With SOGGA, we obtain for Mg-site Li (next to 12 Mg) in Mg₃Sc₂Ru in P4/mmm (substitution level 1/27) a DOS within ~0.4 eV of EF of 0.472 states/eV per atom.
Calculations on Ge-site Zn in VMo₄GeSi₂ in C2/c (substitution level 1/4) with DFT-HSE06 yield a DOS within ~0.4 eV of EF of 0.431 states/eV per atom.